Calculated properties

We ran HSE06 on O_i at the a-SiO2/a-InGaZnO4 interface (model no. 2) (defect bonded to 2 In and 1 Zn at q = +2 and to 2 In and 1 Zn at q = -2, located in amorphous InGaZnO4 4.0 Å from interface 2) (remark: one site in one model; a metastable level; the defect moves or rebonds away from this site; not converged with the cell's size; its depth differs with its charge; this method missed its lab check; includes rebonding) and found that its energy of the vertical -1 → -2 charge transition level measured from the valence band edge of amorphous InGaZnO4 is 3.47 eV, its E_relax after vertical transition (-1 → -2) is 1.99 eV and its 1D configuration coordinate offset ΔQ, charge states -1/-2 is 14.5 amu^½ Å.